Calculated properties

- amorphous indium-gallium oxide (2:1 In:Ga), O atom (bonded to 3 In and 1 Ga; 3.55 Å from the defect) at interstitial H (charge -1; as a hydroxyl; nearest metals In at 2.1 Å, In at 2.4 Å, In at 2.4 Å, In at 2.7 Å and In at 2.8 Å): r²SCAN (remark: such values missed their lab check; a learned potential made the glass; the structure isn't a minimum in HSE06; it may ionize in a larger cell; metals trap two of the electrons, and in HSE06 such forms are almost never as stable as charge +1) ¹⁷O quadrupole coupling C_Q (eQV_zz/h) 1.48 MHz, electric field gradient asymmetry parameter 0.33
- amorphous InGaZnO_x (In/Ga/Zn molar ratio 2/1/3), O atom (bonded to 2 In, 1 Ga and 1 Zn; to 1 In, 1 Ga and 1 Zn without the defect; 3.72 Å from the defect) at an O vacancy (charge +2; the missing O was bonded to 1 Ga and 2 Zn; nearest metals Zn at 2.0 Å, Ga at 2.4 Å, Zn at 2.7 Å, Zn at 2.8 Å and Ga at 3.3 Å): LAK on r²SCAN geometries (remark: such values missed their lab check; a learned potential made the glass; includes a lasting rearrangement of the glass) ¹⁷O quadrupole coupling C_Q (eQV_zz/h) 3.58 MHz
- amorphous indium-gallium oxide (1:5 In:Ga), O atom (bonded to 1 In and 2 Ga; 3.75 Å from the defect) at an O vacancy (charge 0; the missing O was bonded to 1 In and 2 Ga; nearest metals Ga at 1.3 Å, Ga at 1.8 Å, In at 2.4 Å, Ga at 3.3 Å and Ga at 3.6 Å): LAK on r²SCAN geometries (remark: such values missed their lab check; a learned potential made the glass) ¹⁷O quadrupole coupling C_Q (eQV_zz/h) 4.20 MHz
- amorphous InGaZnO_x (In/Ga/Zn molar ratio 3/1/1), O atom (bonded to 1 In and 2 Ga; 3.82 Å from the defect) at interstitial H (charge -1; as a hydroxyl; nearest metals Ga at 2.5 Å, In at 2.7 Å, Ga at 2.7 Å, In at 2.9 Å and Ga at 3.1 Å): HSE06 on r²SCAN geometries (remark: such values missed their lab check; a learned potential made the glass; it may ionize in a larger cell; metals trap two of the electrons, and in HSE06 such forms are almost never as stable as charge +1; includes a lasting rearrangement of the glass) ¹⁷O quadrupole coupling C_Q (eQV_zz/h) 4.80 MHz
- amorphous gallium-zinc oxide (5:1 Ga:Zn), O atom (of a hydroxyl; neighbours Ga at 1.91 Å (which has 5 O), Ga at 1.91 Å (6 O); H at 0.971 Å; 0.97 Å from the defect) at interstitial H (charge +1; as a hydroxyl; nearest metals Ga at 2.3 Å, Ga at 2.4 Å, Ga at 2.7 Å, Ga at 2.9 Å and Ga at 3.1 Å): LAK on r²SCAN geometries (remark: such values missed their lab check; a learned potential made the glass; the sign means little, as η is near 1) ¹⁷O quadrupole coupling C_Q (eQV_zz/h) 6.84 MHz, electric field gradient asymmetry parameter 0.91
- amorphous gallium-zinc oxide (2:1 Ga:Zn), O atom (bonded to 1 Ga and 3 Zn; 2.80 Å from the defect) at an O vacancy holding one H (charge +1; as H on metal; the missing O was bonded to 2 Ga and 2 Zn; nearest metals Ga at 2.2 Å, Zn at 2.4 Å, Ga at 2.4 Å, Zn at 2.6 Å and Ga at 3.5 Å): r²SCAN (remark: such values missed their lab check; a learned potential made the glass) ¹⁷O quadrupole coupling C_Q (eQV_zz/h) -2.25 MHz, electric field gradient asymmetry parameter 0.71
- amorphous InGaZnO_x (In/Ga/Zn molar ratio 3/1/2), O atom (bonded to 1 Ga and 3 Zn; 3.91 Å from the defect) at an O vacancy (charge 0; the missing O was bonded to 3 In; nearest metals In at 1.9 Å, In at 1.9 Å, In at 2.3 Å, Zn at 3.5 Å and Zn at 3.5 Å): LAK on r²SCAN geometries (remark: such values missed their lab check; a learned potential made the glass) ¹⁷O quadrupole coupling C_Q (eQV_zz/h) -3.30 MHz
- amorphous InGaZnO_x (In/Ga/Zn molar ratio 1/3/6), O atom (bonded to 1 Ga and 2 Zn; 3.54 Å from the defect) at an O vacancy (charge 0; the missing O was bonded to 2 Ga and 1 Zn; nearest metals Ga at 1.5 Å, Ga at 1.6 Å, Zn at 2.4 Å, Ga at 3.3 Å and Zn at 3.5 Å): LAK on r²SCAN geometries (remark: such values missed their lab check; a learned potential made the glass) ¹⁷O quadrupole coupling C_Q (eQV_zz/h) 4.13 MHz
- amorphous InGaZnO_x (In/Ga/Zn molar ratio 1/4/1), O atom (bonded to 2 In, 1 Ga and 1 Zn at 2.04 to 2.33 Å), quenched sample no. 7, free of defects: LAK on r²SCAN geometries (remark: such values missed their lab check; a learned potential made the glass) ¹⁷O quadrupole coupling C_Q (eQV_zz/h) 3.06 MHz
- amorphous InGaZnO_x (In/Ga/Zn molar ratio 1/1/4), O atom (bonded to 3 Zn; 3.13 Å from the defect) at an O vacancy with one H 3.8 Å away (charge -1; as H on metal; the missing O was bonded to 1 In, 1 Ga and 2 Zn; the metals nearest to the vacant site are Zn at 1.6 Å, In at 1.6 Å, Zn at 2.1 Å, Zn at 2.4 Å and Ga at 2.9 Å): r²SCAN (remark: such values missed their lab check; a learned potential made the glass; it may ionize in a larger cell; metals trap two of the electrons, and in HSE06 such forms are almost never as stable as charge +1) ¹⁷O quadrupole coupling C_Q (eQV_zz/h) 3.25 MHz, electric field gradient asymmetry parameter 0.69
- amorphous indium-gallium oxide (1:2 In:Ga), O atom (bonded to 3 In; 3.11 Å from the defect) at an O vacancy holding one H (charge -1; as H on metal; the missing O was bonded to 1 In and 2 Ga; nearest metals Ga at 1.8 Å, In at 2.1 Å, Ga at 2.4 Å, In at 3.0 Å and Ga at 3.6 Å): HSE06 on r²SCAN geometries (remark: such values missed their lab check; a learned potential made the glass; it may ionize in a larger cell; metals trap two of the electrons, and in HSE06 such forms are almost never as stable as charge +1) ¹⁷O quadrupole coupling C_Q (eQV_zz/h) 3.79 MHz
- amorphous InGaZnO_x (In/Ga/Zn molar ratio 1/1/2), O atom (bonded to 1 In and 3 Zn; 3.00 Å from the defect) at an O vacancy (charge +2; the missing O was bonded to 2 In and 2 Zn; nearest metals Zn at 2.3 Å, In at 2.3 Å, In at 2.3 Å, Zn at 2.8 Å and Zn at 3.2 Å): LAK on r²SCAN geometries (remark: such values missed their lab check; a learned potential made the glass) ¹⁷O quadrupole coupling C_Q (eQV_zz/h) 0.95 MHz
- amorphous indium-zinc oxide (2:1 In:Zn), O atom (bonded to 3 In and 1 Zn; 3.49 Å from the defect) at interstitial H (charge +1; as a hydroxyl; nearest metals Zn at 2.4 Å, Zn at 2.6 Å, In at 2.7 Å, In at 2.9 Å and In at 2.9 Å): HSE06 on r²SCAN geometries (remark: such values missed their lab check; a learned potential made the glass) ¹⁷O quadrupole coupling C_Q (eQV_zz/h) 1.39 MHz
- amorphous In-Ga-Zn oxide (In:Ga:Zn = 5:1:3), O atom (bonded to 2 In and 1 Ga; 3.22 Å from the defect) at an O vacancy holding one H (charge +1; as H on metal; the missing O was bonded to 4 In; nearest metals In at 2.0 Å, In at 2.0 Å, In at 2.3 Å, In at 3.6 Å and In at 3.6 Å): HSE06 on r²SCAN geometries (remark: such values missed their lab check; a learned potential made the glass) ¹⁷O quadrupole coupling C_Q (eQV_zz/h) 4.88 MHz
- amorphous gallium-zinc oxide (1:1 Ga:Zn), O atom (bonded to 2 Ga and 1 Zn at 1.85 to 1.97 Å), quenched sample no. 4, free of defects: LAK on r²SCAN geometries (remark: such values missed their lab check; a learned potential made the glass) ¹⁷O quadrupole coupling C_Q (eQV_zz/h) 4.36 MHz
- amorphous indium-zinc oxide (1:2 In:Zn), O atom (bonded to 1 In and 3 Zn; 2.74 Å from the defect) at an O vacancy (charge +2; the missing O was bonded to 2 In and 2 Zn; nearest metals In at 2.2 Å, Zn at 2.2 Å, In at 2.3 Å, Zn at 2.8 Å and Zn at 3.4 Å): LAK on r²SCAN geometries (remark: such values missed their lab check; a learned potential made the glass; the sign means little, as η is near 1) ¹⁷O quadrupole coupling C_Q (eQV_zz/h) 1.84 MHz
- amorphous gallium-zinc oxide (1:2 Ga:Zn), O atom (bonded to 1 Ga and 3 Zn; 2.95 Å from the defect) at interstitial H (charge +1; as a hydroxyl; nearest metals Ga at 2.4 Å, Zn at 2.5 Å, Zn at 2.5 Å, Zn at 2.7 Å and Zn at 2.7 Å): HSE06 on r²SCAN geometries (remark: such values missed their lab check; a learned potential made the glass; includes a lasting rearrangement of the glass) ¹⁷O quadrupole coupling C_Q (eQV_zz/h) 2.78 MHz
- amorphous InGaZnO_x (In/Ga/Zn molar ratio 3/2/1), O atom (of a hydroxyl; neighbours Zn at 2.20 Å (which has 4 O), In at 2.24 Å (6 O), In at 2.26 Å (5 O); H at 0.968 Å; 0.97 Å from the defect) at interstitial H (charge -1; as a hydroxyl; nearest metals In at 2.6 Å, Zn at 2.6 Å, In at 2.7 Å, Ga at 2.8 Å and Ga at 3.0 Å): HSE06 on r²SCAN geometries (remark: such values missed their lab check; a learned potential made the glass; it may ionize in a larger cell; metals trap two of the electrons, and in HSE06 such forms are almost never as stable as charge +1) ¹⁷O quadrupole coupling C_Q (eQV_zz/h) -7.02 MHz, electric field gradient asymmetry parameter 0.45
- amorphous In-Ga-Zn oxide (In:Ga:Zn = 10:1:1), O atom (bonded to 3 In at 2.05 to 2.11 Å), defect-free, quenched sample 5: r²SCAN with semicore states (remark: such values missed their lab check; a learned potential made the glass) ¹⁷O quadrupole coupling C_Q (eQV_zz/h) 4.63 MHz
- amorphous In2O3, O atom (bonded to 4 In; 3.10 Å from the defect) at interstitial H (charge +1; as a hydroxyl; nearest metals In at 2.6 Å, In at 2.6 Å, In at 2.6 Å, In at 2.7 Å and In at 2.8 Å): LAK on r²SCAN geometries (remark: such values missed their lab check; a learned potential made the glass) ¹⁷O quadrupole coupling C_Q (eQV_zz/h) -2.30 MHz
- amorphous indium-gallium oxide (1:1 In:Ga), O atom (bonded to 2 In and 1 Ga at 1.81 to 2.13 Å), quenched sample no. 8, free of defects: LAK on r²SCAN geometries (remark: such values missed their lab check; a learned potential made the glass) ¹⁷O quadrupole coupling C_Q (eQV_zz/h) 5.35 MHz
- amorphous InGaZnO_x (In/Ga/Zn molar ratio 1/3/2), O atom (of a hydroxyl; neighbours Zn at 1.91 Å (which has 4 O), Zn at 2.01 Å (4 O), Zn at 2.09 Å (5 O); H at 0.993 Å; 0.99 Å from the defect) at interstitial H (charge +1; as a hydroxyl; nearest metals Ga at 2.3 Å, Zn at 2.4 Å, Zn at 2.4 Å, Ga at 2.7 Å and Zn at 2.7 Å): r²SCAN (remark: such values missed their lab check; a learned potential made the glass; the sign means little, as η is near 1) ¹⁷O quadrupole coupling C_Q (eQV_zz/h) 3.96 MHz, electric field gradient asymmetry parameter 0.99
- Ga2O3 (amorphous), O atom (bonded to 3 Ga; 2.91 Å from the defect) at an O vacancy (charge +2; the missing O was bonded to 3 Ga; nearest metals Ga at 1.8 Å, Ga at 2.1 Å, Ga at 2.4 Å, Ga at 2.8 Å and Ga at 3.3 Å): HSE06 on r²SCAN geometries (remark: such values missed their lab check; a learned potential made the glass; the structure isn't a minimum in HSE06; includes a lasting rearrangement of the glass) ¹⁷O quadrupole coupling C_Q (eQV_zz/h) 5.49 MHz
- amorphous InGaZnO_x (In/Ga/Zn molar ratio 2/3/1), O atom (bonded to 2 In and 1 Ga; 3.09 Å from the defect) at an O vacancy with one H 2.9 Å away (charge -1; as H on metal; the missing O was bonded to 2 In and 2 Ga; the metals nearest to the vacant site are Zn at 0.9 Å, In at 2.2 Å, In at 2.4 Å, Ga at 2.6 Å and Zn at 3.4 Å): LAK on r²SCAN geometries (remark: such values missed their lab check; a learned potential made the glass; metals trap two of the electrons, and in HSE06 such forms are almost never as stable as charge +1) ¹⁷O quadrupole coupling C_Q (eQV_zz/h) 4.40 MHz
- amorphous In-Zn oxide (In:Zn = 5:1), O atom (bonded to 4 In; 3.00 Å from the defect) at interstitial H (charge -1; as H on metal; nearest metals In at 1.9 Å, In at 1.9 Å, In at 3.1 Å, In at 3.3 Å and Zn at 3.4 Å): LAK on r²SCAN geometries (remark: such values missed their lab check; a learned potential made the glass; usually not the lowest form at this charge) ¹⁷O quadrupole coupling C_Q (eQV_zz/h) 1.85 MHz
- amorphous In-Ga oxide (In:Ga = 3:1), O atom (bonded to 3 In and 1 Ga; 2.41 Å from the defect) at an O vacancy (charge +2; the missing O was bonded to 3 In and 1 Ga; nearest metals Ga at 2.0 Å, In at 2.3 Å, In at 2.7 Å, In at 2.8 Å and In at 3.1 Å): HSE06 on r²SCAN geometries (remark: such values missed their lab check; a learned potential made the glass) ¹⁷O quadrupole coupling C_Q (eQV_zz/h) 3.21 MHz
- amorphous InGaZnO_x (In/Ga/Zn molar ratio 1/2/1), O atom (bonded to 3 In and 1 Zn at 1.95 to 2.33 Å), quenched sample no. 6, free of defects: LAK on r²SCAN geometries (remark: such values missed their lab check; a learned potential made the glass) ¹⁷O quadrupole coupling C_Q (eQV_zz/h) 2.91 MHz
- amorphous InGaZnO_x (In/Ga/Zn molar ratio 4/1/1), O atom (bonded to 3 In and 1 Zn at 1.97 to 2.29 Å), quenched sample no. 6, free of defects: LAK on r²SCAN geometries (remark: such values missed their lab check; a learned potential made the glass) ¹⁷O quadrupole coupling C_Q (eQV_zz/h) -2.42 MHz
- amorphous gallium-zinc oxide (1:5 Ga:Zn), O atom (bonded to 4 Zn; 3.14 Å from the defect) at interstitial H (charge +1; as a hydroxyl; nearest metals Zn at 2.3 Å, Zn at 2.4 Å, Zn at 2.4 Å, Ga at 2.6 Å and Zn at 3.1 Å): r²SCAN (remark: such values missed their lab check; a learned potential made the glass; includes a lasting rearrangement of the glass) ¹⁷O quadrupole coupling C_Q (eQV_zz/h) 1.02 MHz, electric field gradient asymmetry parameter 0.55